Relaxed structures from a DFT study of a Si vacancy near the interface of HfO2/SiO2 on Si(001)

They can include metastable forms and reference structures, such as a clean host or a free molecule. Learned potentials proposed many of the starting structures, and made any amorphous part.

A periodic cell (H4Hf33O130Si121, charge -1, net moment 1 μB), relaxed in r2SCAN:
288
Lattice="10.8885 0 0 0 10.8885 0 1.0762 -0.3654 37.9438" pbc="T T T"
O 2.856 2.748 0.101
O 8.321 8.127 0.156
Si 4.038 3.869 0.281
Si 9.467 9.28 0.257
Si 1.602 1.747 0.412
Si 2.01 7.061 0.379
Si 4.109 9.398 0.416
Si 7.209 6.987 0.493
Si 7.516 1.809 0.565
Si 9.19 3.589 0.595
Si 0.245 8.161 1.538
Si 2.834 0.069 1.608
Si 5.678 2.791 1.642
Si 8.492 0.032 1.71
Si 3.031 5.472 1.721
Si 5.643 8.211 1.742
Si 0.109 2.777 1.847
Si 8.326 5.401 1.786
Si 4.276 1.399 2.977
Si 9.794 6.81 3.002
Si 1.529 9.553 2.988
Si 7.046 9.592 3.05
Si 6.94 4.114 3.143
Si 1.561 4.166 3.077
Si 4.348 6.818 3.124
Si 9.791 1.309 3.194
Si 5.632 0.045 4.384
Si 8.356 2.721 4.445
Si 2.936 2.758 4.391
Si 2.912 8.217 4.37
Si 8.405 8.176 4.377
Si 0.261 -0.036 4.5
Si 0.223 5.506 4.452
Si 5.664 5.474 4.518
Si 1.612 1.38 5.805
Si 6.983 1.384 5.792
Si 4.242 4.138 5.806
Si 9.729 4.111 5.792
Si 1.61 6.846 5.78
Si 7.02 6.88 5.807
Si 4.317 9.529 5.753
Si 9.742 9.51 5.806
Si 8.328 -0.026 7.126
Si 0.248 2.776 7.149
Si 5.623 2.772 7.136
Si 2.976 -0.003 7.154
Si 8.357 5.486 7.162
Si 3.105 5.681 7.173
Si 5.452 8.011 7.169
Si 0.236 8.155 7.157
Si 9.716 1.368 8.447
Si 1.664 4.223 8.425
Si 6.929 9.459 8.426
Si 4.319 1.389 8.519
Si 6.852 4.24 8.512
Si 9.747 6.819 8.532
Si 1.718 9.392 8.507
Si 11.109 -0.066 9.8
Si 5.698 -0.001 9.838
Si 2.958 2.822 9.812
Si 8.296 2.764 9.831
Si 3.205 7.917 9.848
Si 8.334 8.185 9.846
Si 11.132 5.451 9.856
Si 5.388 5.691 9.878
Si 1.572 1.385 11.034
Si 9.693 4.096 11.158
Si 1.626 6.809 11.212
Si 6.954 6.831 11.211
Si 4.375 9.494 11.181
Si 9.704 9.533 11.232
Si 7.021 1.357 11.256
Si 4.308 4.135 11.276
Si 2.959 0.067 12.366
Si 11.059 2.65 12.405
Si 8.333 5.459 12.542
Si 11.115 8.175 12.549
Si 5.676 2.726 12.634
Si 2.943 5.492 12.644
Si 8.338 -0.032 12.68
Si 5.706 8.205 12.663
Si 1.504 4.021 13.727
Si 1.663 9.606 13.734
Si 4.271 1.304 13.899
Si 9.79 1.332 13.916
Si 9.726 6.818 13.906
Si 7.012 4.119 14.004
Si 4.255 6.921 14.049
Si 7.015 9.507 14.177
Si 2.616 2.498 15.061
Si 10.913 5.181 15.066
Si 0.557 0.18 15.161
Si 8.72 2.973 15.176
Si 3.28 8.777 15.216
Si 5.089 10.416 15.24
Si 5.86 5.768 15.299
Si 8.245 7.849 15.454
O 1.577 1.369 15.641
O 9.817 4.096 15.702
O 7.069 6.762 15.775
H 0.812 5.817 16.149
O 3.069 3.312 16.403
O 8.164 2.194 16.51
H 5.33 -0.021 16.643
O 11.185 10.24 16.566
O 5.131 5.393 16.717
O 2.489 8.658 16.691
O 8.915 8.093 16.954
Si 1.278 9.361 17.53
Si 2.596 3.38 17.944
O 6.472 3.539 17.938
Si 7.862 2.712 18.007
O 10.029 5.912 18.006
O 1.07 3.973 18.074
Si 5.312 4.649 18.122
Si 9.79 7.505 18.19
O 11.228 8.245 18.238
O 9.226 3.463 18.513
O 2.685 1.904 18.58
O 3.822 4.218 18.635
Si 10.503 4.488 18.638
O 1.951 10.263 18.701
O 7.47 1.486 18.964
O 5.937 5.582 19.298
Si 2.064 0.765 19.52
O 9.009 7.746 19.632
O 0.565 1.292 19.895
O 6.671 10.071 19.991
O 10.73 4.733 20.217
Si 7.538 0.547 20.257
O 9.131 0.253 20.464
Si 6.383 5.19 20.804
O 2.925 0.587 20.877
Si 10.395 1.04 21.061
O 7.829 4.538 21.087
Si 9.199 7.994 21.223
Hf 6 8.798 21.312
O 5.283 4.158 21.443
O 6.378 6.661 21.516
O 7.073 1.219 21.646
O 10.362 8.959 21.602
O 3.252 5.763 21.669
Hf 9.722 4.471 21.819
O 10.032 2.421 21.91
O 4.146 8.237 21.889
O 9.326 6.583 22.081
O 7.857 8.568 22.056
O 2.846 3.15 22.172
Si 3.887 4.37 22.195
O 1.548 7.701 22.158
O 11.058 0.289 22.341
Si 3.013 7.19 22.375
O 5.398 10.278 22.577
Hf 3.142 1.04 22.784
O 11.291 4.819 23.148
Hf 0.693 9.241 23.13
Hf 7.584 6.637 23.33
O 2.587 9.961 23.293
Hf 6.577 0.856 23.532
O 4.899 1.96 23.58
O 1.592 1.82 23.743
O 6.469 5.011 23.823
O 3.84 4.604 23.854
Hf 10.436 1.547 23.96
O 8.408 1.985 24.009
O 8.859 4.87 23.956
O 5.881 7.619 24.042
O 3.346 7.212 24.05
Hf 4.44 9.199 24.127
Hf 1.844 3.834 24.177
Hf 10.428 6.039 24.734
O 11.461 7.835 24.666
O 10.633 10.608 24.736
O 8.728 7.458 24.787
O 6.221 10.154 24.893
Hf 7.503 3.612 25.014
Hf 5.04 5.929 24.986
O 3.717 0.341 25.061
O 10.998 3.079 25.262
O 6.578 1.678 25.544
O 1.378 5.487 25.468
Hf 4.54 2.203 25.718
O 2.716 3.017 25.903
O 5.587 4.016 25.933
Hf 2.157 7.323 26.013
O 3.716 8.778 26.031
O 6.698 6.28 26.326
O 3.759 6.028 26.509
O 8.601 9.777 26.523
O 9.789 6.003 26.609
Hf 6.818 -0.235 26.757
O 1.455 0.781 26.849
Hf 8.298 7.593 26.783
Hf 10.521 10.426 26.793
O 7.995 3.765 26.906
O 1.282 9.127 26.87
Hf 3.02 10.479 26.906
O 9.923 1.458 27.036
Hf 0.939 2.72 27.163
O 4.691 0.898 27.352
O 6.49 8.828 27.557
Hf 6.51 4.923 27.894
O 9.973 7.955 28.018
O 1.948 6.913 28.072
O 7.265 1.143 28.19
O 10.389 3.922 28.2
O 2.239 3.8 28.32
Hf 8.876 2.503 28.38
O 4.904 3.681 28.458
Hf 3.381 5.478 28.498
O 8.023 6.182 28.547
Hf 9.955 5.862 28.753
O 5.225 6.399 28.848
O 2.772 9.731 28.869
O 10.619 10.341 28.874
Hf 0.834 8.519 28.98
Hf 5.596 1.888 29.209
O 0.924 1.876 29.343
O 7.3 3.48 29.403
Hf 5.76 8.34 29.39
O 5.41 10.502 29.664
O 3.724 1.519 29.891
O 11.071 6.943 30.108
Hf 2.353 2.981 30.204
O 9.28 1.891 30.27
O 2.903 5.12 30.381
O 7.376 8.213 30.365
Hf 3.605 10.376 30.526
Hf 10.898 0.498 30.587
O 9.538 4.678 30.733
O 4.401 8.484 30.886
O 0.917 9.37 30.885
O 5.846 2.517 31.234
Hf 7.927 3.257 31.399
O 1.94 0.867 31.6
O 1.049 3.696 31.652
Si 7.709 8.409 31.935
Si 10.572 4.515 31.957
O 3.498 3.388 32.069
O 7.067 4.94 32.069
Hf 11.164 7.878 32.148
O 9.171 7.847 32.187
O 9.877 0.103 32.272
O 2.393 7.22 32.254
O 7.463 9.958 32.306
Si 4.828 2.607 32.514
Hf 2.512 5.193 32.469
O 7.801 1.711 32.612
O 11.234 5.824 32.619
O 3.2 9.845 32.693
O 6.498 7.598 32.752
Si 8.403 0.254 32.921
O 4.256 1.117 32.864
O 4.721 5.953 32.94
Si 2.739 0.484 32.992
Hf 4.051 7.961 32.964
O 9.746 3.605 33.054
Si 6.371 5.945 33.094
O 5.44 3.32 33.842
O 11.183 8.736 33.925
O 1.916 0.786 34.309
O 2.437 5.215 34.422
O 8.252 0.077 34.54
O 7.181 5.843 34.502
Si 9.973 3.449 34.724
O 3.407 7.63 34.81
O 11.501 2.892 35.044
O 8.773 2.52 35.234
O 9.248 7.477 35.222
O 3.479 2.548 35.301
O 9.63 4.926 35.267
Si 1.949 1.966 35.441
Si 5.107 2.807 35.379
Si 2.434 6.467 35.45
Si 10.742 8.154 35.363
O 6.19 1.575 35.513
Si 8.478 6.072 35.476
Si 7.803 1.25 35.562
O 11.811 6.99 35.706
O 5.435 3.821 36.607
O 10.805 9.237 36.594
O 1.858 1.281 36.899
O 2.86 5.906 36.907
O 7.859 6.006 36.97
O 8.163 0.792 37.052
H 5.827 9.603 37.141
H 10.746 3.626 37.198
O 4.109 7.892 37.87

A periodic cell (H4Hf33O130Si121), relaxed in r2SCAN:
288
Lattice="10.8885 0 0 0 10.8885 0 1.0762 -0.3654 37.9438" pbc="T T T"
O 2.846 2.748 0.162
O 8.324 8.12 0.213
Si 4.04 3.856 0.309
Si 9.468 9.276 0.275
Si 1.586 1.751 0.442
Si 2.016 7.078 0.386
Si 7.197 6.987 0.509
Si 4.096 9.437 0.466
Si 7.504 1.812 0.592
Si 9.164 3.605 0.639
Si 0.249 8.157 1.562
Si 8.483 0.028 1.724
Si 2.822 0.096 1.688
Si 5.663 2.772 1.704
Si 3.045 5.486 1.729
Si 8.282 5.404 1.839
Si 5.625 8.214 1.758
Si 0.099 2.793 1.872
Si 9.786 6.809 3.018
Si 1.537 9.535 3.036
Si 4.262 1.412 3.091
Si 1.58 4.179 3.087
Si 7.023 9.591 3.059
Si 9.781 1.31 3.197
Si 6.894 4.12 3.203
Si 4.344 6.821 3.156
Si 8.334 2.71 4.445
Si 2.917 8.188 4.442
Si 8.395 8.187 4.368
Si 0.259 -0.029 4.5
Si 5.614 -0.02 4.46
Si 2.941 2.846 4.494
Si 0.229 5.497 4.455
Si 5.628 5.502 4.597
Si 1.626 1.374 5.801
Si 6.944 1.392 5.792
Si 9.754 4.077 5.756
Si 1.554 6.86 5.835
Si 7.074 6.859 5.834
Si 9.696 9.543 5.773
Si 4.321 9.428 5.894
Si 4.205 4.281 6.004
Si 8.338 0.027 7.104
Si 0.216 2.72 7.126
Si 8.426 5.44 7.13
Si 11.027 8.187 7.126
Si 2.963 -0.009 7.166
Si 5.604 2.773 7.152
Si 5.705 8.028 7.352
Si 2.852 5.742 7.47
Si 9.713 1.359 8.45
Si 1.556 9.482 8.449
Si 4.304 1.382 8.52
Si 1.517 4.128 8.496
Si 7.012 4.112 8.46
Si 9.734 6.806 8.53
Si 7.05 9.547 8.495
Si 2.909 7.856 9.545
Si 5.681 5.632 9.665
Si 5.661 -0.021 9.838
Si 11.064 -0.034 9.807
Si 8.32 2.684 9.846
Si 2.944 2.807 9.809
Si 11.029 5.399 9.895
Si 8.394 8.199 9.875
Si 1.57 1.366 11.033
Si 4.302 9.337 10.987
Si 4.333 4.226 11.121
Si 9.644 4.039 11.203
Si 1.554 6.783 11.155
Si 6.999 6.825 11.177
Si 6.986 1.331 11.253
Si 9.72 9.549 11.255
Si 2.951 -0.042 12.262
Si 11.065 2.623 12.418
Si 11.109 8.161 12.542
Si 5.648 2.767 12.558
Si 8.303 5.426 12.558
Si 2.958 5.516 12.553
Si 5.656 8.163 12.568
Si 8.312 -0.044 12.67
Si 1.533 4.033 13.672
Si 1.664 9.582 13.71
Si 4.241 1.271 13.775
Si 9.772 1.304 13.903
Si 9.715 6.8 13.883
Si 6.971 4.095 14.006
Si 4.243 6.914 14.01
Si 6.982 9.467 14.107
Si 2.619 2.484 15.004
Si 10.923 5.168 15.028
Si 0.55 0.163 15.13
Si 8.712 2.946 15.162
Si 3.282 8.777 15.192
Si 5.086 10.424 15.164
Si 5.829 5.757 15.287
Si 8.233 7.83 15.428
O 1.554 1.375 15.567
O 9.826 4.071 15.633
O 7.055 6.744 15.728
H 0.811 5.805 16.114
O 3.086 3.268 16.355
H 5.349 0.025 16.548
O 8.18 2.169 16.498
O 11.204 10.231 16.535
O 5.097 5.421 16.705
O 2.506 8.662 16.667
O 8.908 8.073 16.919
Si 1.288 9.353 17.515
O 6.496 3.572 17.845
Si 2.601 3.35 17.902
Si 7.865 2.717 17.989
O 1.08 3.963 18.026
O 10.038 5.899 17.967
Si 5.314 4.646 18.098
Si 9.789 7.49 18.165
O 11.229 8.228 18.188
O 2.672 1.873 18.532
O 9.239 3.458 18.474
O 3.832 4.178 18.593
Si 10.518 4.48 18.616
O 1.946 10.248 18.692
O 7.431 1.526 18.969
O 5.933 5.562 19.284
Si 2.063 0.756 19.512
O 9.018 7.739 19.602
O 0.567 1.288 19.885
O 6.662 10.088 19.98
O 10.742 4.726 20.19
Si 7.527 0.563 20.251
O 9.125 0.275 20.426
Si 6.39 5.191 20.796
O 2.932 0.592 20.861
Si 10.388 1.045 21.049
O 7.839 4.54 21.062
Si 9.207 7.997 21.199
Hf 6.002 8.811 21.31
O 5.292 4.16 21.439
O 6.386 6.666 21.495
O 7.078 1.224 21.647
O 10.378 8.958 21.565
O 3.264 5.767 21.663
Hf 9.732 4.478 21.806
O 10.032 2.43 21.893
O 4.15 8.242 21.876
O 7.867 8.576 22.031
O 9.33 6.587 22.057
O 2.857 3.153 22.166
Si 3.897 4.374 22.195
O 1.554 7.701 22.151
O 11.034 0.287 22.332
Si 3.02 7.194 22.369
O 5.399 10.287 22.576
Hf 3.15 1.045 22.777
O 11.297 4.822 23.137
Hf 0.694 9.241 23.116
Hf 7.589 6.644 23.318
O 2.585 9.967 23.281
Hf 6.581 0.862 23.535
O 4.903 1.965 23.58
O 1.593 1.822 23.726
O 6.476 5.021 23.82
O 3.845 4.61 23.852
O 8.865 4.875 23.939
Hf 10.437 1.551 23.953
O 8.412 1.992 24.006
O 3.353 7.219 24.044
O 5.887 7.627 24.028
Hf 4.441 9.206 24.125
Hf 1.849 3.837 24.171
Hf 10.432 6.041 24.729
O 11.463 7.839 24.656
O 10.641 10.616 24.735
O 8.73 7.459 24.779
O 6.222 10.159 24.894
Hf 7.509 3.619 25.013
Hf 5.046 5.937 24.985
O 3.717 0.345 25.057
O 11.004 3.081 25.257
O 6.583 1.685 25.544
O 1.382 5.49 25.46
Hf 4.543 2.209 25.718
O 2.718 3.021 25.898
O 5.591 4.023 25.931
Hf 2.158 7.327 26.01
O 3.718 8.781 26.027
O 6.7 6.288 26.327
O 3.761 6.034 26.508
O 8.608 9.78 26.52
O 9.792 6.007 26.605
Hf 6.825 -0.231 26.757
Hf 8.304 7.596 26.779
Hf 10.527 10.434 26.791
O 1.461 0.787 26.856
O 7.998 3.769 26.908
O 1.284 9.131 26.868
Hf 3.025 10.484 26.905
O 9.928 1.465 27.041
Hf 0.942 2.727 27.16
O 4.692 0.905 27.353
O 6.498 8.835 27.563
Hf 6.512 4.929 27.895
O 9.977 7.955 28.019
O 1.943 6.912 28.069
O 7.266 1.148 28.192
O 10.392 3.928 28.205
O 2.245 3.801 28.322
Hf 8.878 2.508 28.384
O 4.909 3.684 28.462
Hf 3.382 5.484 28.497
O 8.028 6.185 28.55
Hf 9.96 5.87 28.753
O 5.226 6.406 28.851
O 2.778 9.73 28.868
O 10.624 10.345 28.877
Hf 0.838 8.525 28.98
Hf 5.599 1.892 29.212
O 0.926 1.882 29.357
O 7.302 3.484 29.411
Hf 5.768 8.347 29.395
O 5.408 10.505 29.668
O 3.728 1.523 29.903
O 11.069 6.953 30.117
Hf 2.357 2.987 30.209
O 9.278 1.889 30.277
O 2.902 5.129 30.384
O 7.381 8.225 30.378
Hf 3.601 10.378 30.526
Hf 10.901 0.502 30.59
O 9.543 4.674 30.753
O 4.408 8.49 30.896
O 0.93 9.376 30.889
O 5.855 2.513 31.25
Hf 7.932 3.257 31.403
O 1.945 0.874 31.615
O 1.062 3.702 31.668
Si 7.716 8.42 31.948
Si 10.582 4.517 31.973
O 3.512 3.401 32.075
O 7.077 4.937 32.092
Hf 11.17 7.884 32.148
O 9.178 7.858 32.205
O 9.888 0.105 32.285
O 2.401 7.228 32.264
O 7.469 9.966 32.33
Si 4.835 2.614 32.526
Hf 2.521 5.201 32.471
O 7.819 1.722 32.639
O 11.242 5.832 32.63
O 3.21 9.854 32.706
O 6.508 7.602 32.766
Si 8.417 0.261 32.937
O 4.257 1.134 32.897
Si 2.745 0.491 33.004
O 4.729 5.96 32.954
Hf 4.061 7.97 32.964
O 9.77 3.608 33.082
Si 6.379 5.951 33.106
O 5.437 3.328 33.865
O 11.195 8.728 33.943
O 1.925 0.792 34.328
O 2.445 5.221 34.434
O 7.186 5.85 34.523
O 8.274 0.083 34.562
Si 9.985 3.453 34.745
O 3.419 7.642 34.821
O 11.508 2.895 35.096
O 8.786 2.528 35.269
O 9.639 4.928 35.297
O 9.258 7.478 35.258
O 3.486 2.547 35.351
Si 5.114 2.801 35.393
Si 10.756 8.148 35.377
O 6.198 1.572 35.524
Si 1.955 1.963 35.464
Si 8.484 6.072 35.49
Si 2.451 6.477 35.452
Si 7.813 1.257 35.574
O 11.829 6.995 35.744
O 5.45 3.794 36.646
O 10.805 9.229 36.621
O 1.863 1.271 36.928
O 2.896 5.925 36.917
O 7.864 6.005 36.992
O 8.148 0.812 37.081
H 5.814 9.662 37.204
H 10.71 3.675 37.251
O 4.08 7.95 37.917

A periodic cell (H4Hf33O130Si121), relaxed in r2SCAN:
288
Lattice="10.8885 0 0 0 10.8885 0 1.0762 -0.3654 37.9438" pbc="T T T"
O 2.897 2.779 0.147
O 8.358 8.162 0.201
Si 4.073 3.909 0.284
Si 9.505 9.313 0.263
Si 1.633 1.789 0.439
Si 2.05 7.116 0.383
Si 7.264 7.005 0.518
Si 4.143 9.465 0.453
Si 7.552 1.85 0.577
Si 9.23 3.639 0.631
Si 0.287 8.201 1.562
Si 2.871 0.134 1.678
Si 8.529 0.07 1.716
Si 5.715 2.84 1.662
Si 3.07 5.519 1.724
Si 5.675 8.233 1.741
Si 0.152 2.829 1.884
Si 8.394 5.444 1.86
Si 4.313 1.493 3.042
Si 1.554 9.59 3.019
Si 7.075 9.616 3.032
Si 1.616 4.226 3.107
Si 4.381 6.854 3.134
Si 9.893 6.85 3.068
Si 9.824 1.343 3.198
Si 6.973 4.144 3.174
Si 5.667 0.072 4.374
Si 2.948 8.244 4.401
Si 8.44 8.211 4.368
Si 0.292 0.011 4.521
Si 8.402 2.756 4.466
Si 2.985 2.888 4.498
Si 5.689 5.52 4.546
Si 0.363 5.563 4.563
Si 4.345 9.571 5.746
Si 1.639 1.446 5.815
Si 7.014 1.388 5.766
Si 9.799 4.143 5.797
Si 7.073 6.906 5.796
Si 9.755 9.538 5.782
Si 4.307 4.299 5.974
Si 1.788 6.903 5.952
Si 2.967 0.021 7.137
Si 8.334 -0.022 7.128
Si 5.639 2.735 7.137
Si 8.384 5.474 7.143
Si 5.463 8.009 7.131
Si 0.309 2.84 7.183
Si 0.203 8.162 7.155
Si 3.501 6.062 7.739
Si 9.729 1.386 8.426
Si 6.917 9.441 8.414
Si 4.298 1.379 8.517
Si 6.982 4.085 8.466
Si 1.741 4.299 8.476
Si 9.738 6.796 8.531
Si 1.562 9.52 8.457
Si 5.415 5.375 9.689
Si 2.873 7.971 9.684
Si 5.649 -0.049 9.815
Si 11.009 -0.048 9.808
Si 8.314 2.669 9.842
Si 2.9 2.761 9.824
Si 8.284 8.132 9.825
Si 11.071 5.391 9.87
Si 1.514 1.336 11.041
Si 4.287 9.382 11.048
Si 6.825 6.745 11.073
Si 6.976 1.294 11.239
Si 9.641 4.042 11.17
Si 1.529 6.775 11.192
Si 9.638 9.49 11.212
Si 4.272 4.045 11.25
Si 2.901 -0.037 12.31
Si 11.019 2.611 12.422
Si 8.211 5.4 12.485
Si 11.041 8.139 12.543
Si 5.634 2.659 12.627
Si 2.917 5.467 12.58
Si 5.612 8.115 12.567
Si 8.282 -0.088 12.666
Si 1.483 4.003 13.696
Si 1.607 9.551 13.72
Si 4.211 1.218 13.845
Si 9.627 6.76 13.838
Si 9.734 1.275 13.9
Si 6.946 4.064 13.997
Si 4.199 6.871 14.017
Si 6.942 9.419 14.1
Si 2.582 2.461 15.028
Si 10.854 5.152 15.01
Si 0.51 0.143 15.146
Si 8.676 2.922 15.162
Si 3.227 8.725 15.197
Si 5.044 10.347 15.191
Si 5.796 5.72 15.29
Si 8.193 7.79 15.424
O 1.515 1.353 15.588
O 9.783 4.049 15.644
O 7.018 6.706 15.741
H 0.718 5.842 16.082
O 3.054 3.255 16.37
O 8.139 2.149 16.499
H 5.327 -0.09 16.584
O 11.163 10.211 16.55
O 5.063 5.382 16.707
O 2.456 8.623 16.675
O 8.882 8.042 16.907
Si 1.25 9.33 17.526
Si 2.573 3.336 17.916
O 6.468 3.55 17.866
Si 7.838 2.696 17.994
O 1.052 3.95 18.028
O 10.002 5.878 17.976
Si 5.286 4.626 18.109
Si 9.753 7.469 18.166
O 11.19 8.21 18.204
O 2.646 1.856 18.54
O 9.216 3.432 18.476
O 3.804 4.162 18.61
Si 10.489 4.46 18.619
O 1.922 10.228 18.694
O 7.412 1.499 18.967
O 5.909 5.553 19.285
Si 2.039 0.735 19.516
O 8.98 7.726 19.603
O 11.433 1.268 19.889
O 6.643 10.07 19.984
O 10.722 4.705 20.192
Si 7.508 0.545 20.254
O 9.105 0.257 20.432
Si 6.377 5.181 20.795
O 2.909 0.573 20.865
Si 10.367 1.029 21.053
O 7.826 4.528 21.057
Si 9.191 7.986 21.198
Hf 5.989 8.796 21.317
O 5.283 4.148 21.441
O 6.376 6.655 21.496
O 7.06 1.213 21.647
O 10.37 8.941 21.556
O 3.253 5.755 21.665
Hf 9.716 4.464 21.809
O 10.016 2.416 21.896
O 4.135 8.232 21.875
O 7.857 8.567 22.038
O 9.316 6.575 22.055
O 2.849 3.141 22.168
Si 3.888 4.363 22.196
O 1.541 7.687 22.154
O 11.012 0.272 22.337
Si 3.008 7.182 22.37
O 5.382 10.279 22.579
Hf 3.14 1.032 22.777
O 11.285 4.81 23.135
Hf 0.68 9.229 23.114
Hf 7.581 6.637 23.32
O 2.571 9.955 23.284
Hf 6.57 0.852 23.537
O 4.894 1.958 23.581
O 1.581 1.81 23.723
O 6.466 5.013 23.819
O 3.837 4.6 23.853
O 8.855 4.867 23.941
Hf 10.427 1.54 23.958
O 8.401 1.983 24.007
O 3.343 7.209 24.045
O 5.876 7.62 24.024
Hf 4.429 9.197 24.127
Hf 1.838 3.826 24.168
Hf 10.425 6.033 24.727
O 11.454 7.831 24.657
O 10.634 10.607 24.739
O 8.724 7.453 24.777
O 6.213 10.151 24.896
Hf 7.499 3.611 25.012
Hf 5.037 5.929 24.984
O 3.709 0.336 25.055
O 10.998 3.073 25.258
O 6.575 1.678 25.544
O 1.376 5.483 25.457
Hf 4.536 2.204 25.715
O 2.71 3.013 25.897
O 5.583 4.017 25.932
Hf 2.15 7.32 26.009
O 3.711 8.773 26.029
O 6.695 6.284 26.323
O 3.755 6.029 26.508
O 8.601 9.779 26.519
O 9.789 6.005 26.604
Hf 6.817 -0.234 26.758
Hf 8.3 7.595 26.776
Hf 10.521 10.428 26.794
O 1.456 0.782 26.858
O 7.994 3.766 26.904
O 1.28 9.127 26.868
Hf 3.019 10.478 26.903
O 9.926 1.461 27.042
Hf 0.941 2.723 27.161
O 4.687 0.901 27.351
O 6.497 8.829 27.562
Hf 6.511 4.928 27.894
O 9.976 7.957 28.014
O 1.937 6.907 28.069
O 7.264 1.147 28.191
O 10.391 3.927 28.202
O 2.245 3.802 28.323
Hf 8.877 2.508 28.381
O 4.909 3.684 28.465
Hf 3.381 5.485 28.498
O 8.027 6.186 28.547
Hf 9.961 5.871 28.75
O 5.227 6.405 28.849
O 2.778 9.726 28.866
O 10.623 10.344 28.881
Hf 0.838 8.526 28.979
Hf 5.6 1.891 29.211
O 0.933 1.882 29.358
O 7.306 3.489 29.409
Hf 5.775 8.344 29.396
O 5.41 10.5 29.664
O 3.732 1.52 29.906
O 11.069 6.956 30.116
Hf 2.365 2.988 30.209
O 9.282 1.893 30.274
O 2.908 5.131 30.387
O 7.389 8.226 30.382
Hf 3.602 10.375 30.524
Hf 10.906 0.506 30.591
O 9.551 4.679 30.746
O 4.413 8.487 30.894
O 0.941 9.378 30.888
O 5.862 2.519 31.244
Hf 7.938 3.264 31.401
O 1.951 0.876 31.62
O 1.07 3.705 31.664
Si 10.591 4.522 31.965
Si 7.727 8.425 31.951
O 3.519 3.404 32.076
O 7.096 4.945 32.105
Hf 11.182 7.886 32.146
O 9.19 7.865 32.207
O 9.895 0.114 32.287
O 2.413 7.229 32.266
O 7.478 9.972 32.331
Si 4.845 2.617 32.522
Hf 2.529 5.203 32.474
O 7.823 1.729 32.636
O 11.252 5.834 32.626
O 3.223 9.857 32.703
O 6.522 7.609 32.773
Si 8.423 0.27 32.937
O 4.27 1.138 32.898
Si 2.758 0.494 33.006
O 4.747 5.964 32.965
Hf 4.076 7.973 32.962
O 9.781 3.61 33.073
Si 6.398 5.957 33.12
O 5.458 3.334 33.854
O 11.212 8.737 33.936
O 1.948 0.795 34.337
O 2.458 5.236 34.438
O 7.207 5.863 34.538
O 8.281 0.098 34.562
Si 10.006 3.464 34.734
O 3.432 7.66 34.819
O 11.528 2.903 35.084
O 8.804 2.546 35.264
O 3.506 2.566 35.341
O 9.671 4.943 35.281
O 9.277 7.494 35.263
Si 5.132 2.826 35.386
Si 10.775 8.166 35.373
O 6.219 1.6 35.54
Si 1.978 1.978 35.461
Si 8.515 6.081 35.495
Si 2.466 6.495 35.452
Si 7.832 1.277 35.574
O 11.844 7.01 35.746
O 5.463 3.846 36.617
O 10.838 9.258 36.607
O 1.892 1.305 36.935
O 2.917 5.956 36.919
O 7.929 5.996 37.011
O 8.189 0.831 37.076
H 10.784 3.712 37.245
H 5.852 9.691 37.188
O 4.122 7.98 37.909
